Formula & System & Functional & Remark & Result \\
\hline
low-density a-InGaZnO$_{4}$ (ρ = 5.53 g/cm³) & O atom (bonded to 1 In, 1 Ga and 1 Zn; to 1 In, 1 Ga and 2 Zn without the defect; 2.59 Å from the defect) at an O vacancy (charge +2; the missing O was bonded to 3 In and 1 Zn; nearest metals In at 2.2 Å, In at 2.4 Å, In at 2.8 Å, In at 3.3 Å and Zn at 3.5 Å) & HSE06 on r2SCAN geometries & such values missed their lab check; a learned potential made the glass; includes a lasting rearrangement of the glass & quadrupole coupling C_Q of ¹⁷O 4.66 MHz \\
Si$_{0.5}$Ge$_{0.5}$(100)-(2×1) with one H per dimer atom, after substituting F for 1.6 H per nm² & reaction H(surface) + 1/2 F2(g) → F(surface) + 1/2 H2(g), 1.23 nm² cell & r2SCAN+rVV10 & this method missed its lab check on metals; one random arrangement of the alloy & mean reaction energy (from zero up to this coverage) -3.86 eV \\
amorphous phase of In-Ga-Zn-O with 2:2:1 cation stoichiometry & O atom (bonded to 2 In and 2 Ga; to 1 In and 2 Ga without the defect; 3.87 Å from the defect) at interstitial H (charge +1; as a hydroxyl; nearest metals Zn at 2.4 Å, In at 2.6 Å, In at 2.7 Å, Zn at 2.8 Å and Ga at 2.9 Å) & r²SCAN & such values missed their lab check; a learned potential made the glass & quadrupole coupling C_Q of ¹⁷O -4.43 MHz; field-gradient asymmetry η 0.49 \\
fluorinated bixbyite In2O3(111), with 3.4 bridging F per nm² & surface O atom (bonded to 4 In; 1.8 Å below the surface's top heavy atom; one of 9 alike) & r2SCAN ΔSCF on r2SCAN+rVV10 geometries & its lab check passed, but had no case like this & core-level O 1s binding energy (from the vacuum level, calibrated to one measured line) 535.58 eV; core-level O 1s binding-energy shift (relative to the substrate's own line) 0.19 eV; initial-state part of the O 1s shift (relative to the substrate's own line) 0.23 eV; final-state (screening) part of the O 1s shift (relative to the substrate's own line) -0.04 eV \\